Computed values

HSE06 on r²SCAN geometries gives an O atom (bonded to 2 In and 2 Zn; 3.32 Å from the defect) at an O vacancy holding one H (charge -1; as H on metal; the missing O was bonded to 2 In and 1 Ga; nearest metals Ga at 2.1 Å, Ga at 2.3 Å, In at 2.6 Å, In at 2.8 Å and In at 3.5 Å) in InGaZnO₄ with an amorphous structure (remark: such values missed their lab check; a learned potential made the glass; it may ionize in a larger cell; metals trap two of the electrons, and in HSE06 such forms are almost never as stable as charge +1) a nuclear quadrupole coupling constant C_Q of ¹⁷O of -1.52 MHz.